HfV2 [I41/amd, no. 141] by r2SCAN => theoretical density 9.26 g cm⁻³, E_hull (compound itself excluded from the hull) 29 meV/atom, E_coh 5.21 eV per atom, electronic DOS g(E_F) 1.24 per eV per atom; vs observed: HfV2 (Laves C15, Fd-3m): density 9.3 g/cm³